{"formula": "Si-CH3-capped amorphous SiO2 with 4.1 groups per nm²", "case": "one impact of a neutral 25 eV Ar atom, incident along the normal, aimed at a point 0.1 Å from the highest Si atom, on a line that passes 1.28 Å from H 1.7 Å above the top and 1.40 Å from C 0.8 Å above the top, slab at 0 K", "xc": "r2SCAN meta-GGA", "remark": "not checked against measurements; one trajectory, not a mean; a learned potential made the glass; too near zero to tell its sign", "energy of the relaxed post-impact slab and all outgoing species at rest, relative to the initial slab plus the isolated projectile [eV]": -0.02}